methylated amorphous SiO2 (a model of SiOCH), with 2.8 Si-CH3 and 1.4 OH per nm², (2,4-dimethylpentadienyl)(ethylcyclopentadienyl)ruthenium adsorbed on a full inhibitor layer of butylphosphonic acid (bound by BuPO3H2 + OH* → PC4H10O3* + H2O; 0.7 per nm²), 1.45 nm² cell, gas at 10 Pa; transition-state theory on rev-vdW-DF2//r2SCAN+rVV10 (remark: not checked against measurements; one patch of a glass that a learned potential made; the slab may have a lower form; with estimated vibrations); log10 θ_mol,eq (fractional, non-reactive) at 250 °C: -8.4